compound, case, theory, remark, F–Ga internuclear separation for the bond holding it to the surface before the recoil is applied [angstrom], net Bader charge of the kicked fluorine atom prior to recoil [e], mean partial charge from Bader analysis on the gallium attached to it before momentum transfer [e]
"reconstructed amorphous InGaZnO4 with OH, plus 0.9 HF per nm²", "recoil ejection of F from the surface, momentum imparted along the outward normal to F lying 0.22 Å below the uppermost atom and held to the surface by 1 F-Ga bond, 1.16 nm² surface cell at 0 K", DFT (r2SCAN), a learned potential made the glass, 1.86, -0.79, 1.96